Computed values

With HSE06 ΔSCF on r2SCAN+rVV10 geometries, we obtain for a C atom (in C6H14O3V; bonded to 3 H and C; one of 4 alike) of the adsorbed product of the step O-H* + VO(OiPr)3 → O-VO(OiPr)2* + iPrOH on hydroxylated monoclinic HfO2(-111), with 2.3 terminal OH and 2.3 bridging OH per nm² (coverage 0.76 per nm²) (remark: not checked against measurements; the product may have lower forms) a core-level C 1s binding-energy shift (relative to C bonded to 3 H and C in gaseous VO(OiPr)3) of -0.68 eV.